Simulation summary

formula	functional	remark	result
single Mg adatom on a free-standing h-BN monolayer containing a single N vacancy	HSE06+rVV10 on r2SCAN+rVV10 geometries	not checked against measurements	barrier to pass through the sheet from where it lands (from above) 3.35 eV; barrier to pass through the sheet from where it lands (from below) 3.35 eV
single Mn atom on free-standing graphene with a six-atom vacancy (one ring removed) whose 6 edge atoms are each terminated by one F	RPBE on r2SCAN+rVV10 geometries	not checked against measurements; the top is a crossing of two electronic states; a trap on the path costs more to leave	barrier to pass through the sheet from where it lands 1.31 eV
isolated Pt adatom on free-standing 1H-phase monolayer MoS₂ with one S vacancy in the top surface, strained biaxially by +6% (tensile)	HSE06+rVV10 on r2SCAN+rVV10 geometries	not checked against measurements	barrier to pass through the sheet from where it lands (from above) 1.04 eV
Fe single atom + V_S(top) in free-standing GaS monolayer	rev-vdW-DF2 on r2SCAN+rVV10 geometries	not checked against measurements; a trap on the path costs more to leave; from below, a trap on the path costs more to leave; leaving the opening costs more	barrier to pass through the sheet from where it lands (from above) 1.31 eV; barrier to pass through the sheet from where it lands (from below) 0.39 eV
one Na atom on free-standing graphene with a six-atom hole (one ring)	r2SCAN+rVV10	not checked against measurements; the atom falls into the opening, which then holds it; leaving the opening costs more	barrier to pass through the sheet from where it lands 0.00 eV
one Ti atom on free-standing pristine graphene, at 4% biaxial tension	HSE06+rVV10 on r2SCAN+rVV10 geometries	not checked against measurements	barrier to pass through the sheet from where it lands 5.97 eV
one N atom on free-standing pristine hexagonal bilayer SiO2	rev-vdW-DF2 on r2SCAN+rVV10 geometries	r2SCAN+rVV10 missed the one such barrier measured; the atom probably desorbs more easily than it passes; partly strain, at r2SCAN+rVV10's lattice constant	barrier to pass through the sheet from where it lands 0.30 eV
one Cs atom on free-standing pristine monolayer 1H-MoS2	rev-vdW-DF2 on r2SCAN+rVV10 geometries	not checked against measurements	barrier to pass through the sheet from where it lands 13.40 eV
Ag/h-BN (one Ag atom, pristine unsupported monolayer)	HSE06+rVV10 on r2SCAN+rVV10 geometries	not checked against measurements	barrier to pass through the sheet from where it lands 9.32 eV
isolated Fe atom on suspended graphene with a 555-777 reconstructed double vacancy	r2SCAN+rVV10	not checked against measurements; assumes that the spin changes freely	barrier to pass through the sheet from where it lands 2.29 eV
one Rh atom on suspended single-layer 1H-MoS₂ with one O substituting for S on the upper side	HSE06+rVV10 on r2SCAN+rVV10 geometries	not checked against measurements	barrier to pass through the sheet from where it lands (from above) 3.36 eV; barrier to pass through the sheet from where it lands (from below) 3.61 eV
one Ga atom on a free-standing pristine MoSe₂ monolayer with the trigonal prismatic 1H structure	HSE06+rVV10 on r2SCAN+rVV10 geometries	not checked against measurements	barrier to pass through the sheet from where it lands 2.93 eV